First-principles data

## 4H-carborundum, Ge_C, 4H polytype, hexagonal (h) C site, neutral, averaged over directions
PBEsol (partly with r2SCAN force constants) + T-matrix and Boltzmann transport results
remark: the same calculation in r2SCAN missed its lab check; rough, as it's largely extrapolated to long waves
lattice thermal conductivity κL (300 K, 1e21 defects/cm³): 66.9 W/(m·K)